Simulation summary

formula  space group  system  functional  V/N [A^3/atom]
krypton  P63/mmc  -  HSE06+D3  57.0
HfZrTi2Nb4Ge4  Amm2  -1% uniaxial strain along [100]  MACE-MPA-0 (machine-learned potential)  17.8